compound; case; method; remark; energy to remove one atom from the cluster as an isolated adatom [eV]
cluster of 4 Cu atoms on adsorbate-free Si(100) in the p(2×2) buckled-dimer reconstruction; lowest-energy structure found, unreacted with the surface; DFT (PBEsol); "the same calculation in r2SCAN+rVV10 missed its lab check; may include a change of the surface itself; an atom lies within the surface"; 0.30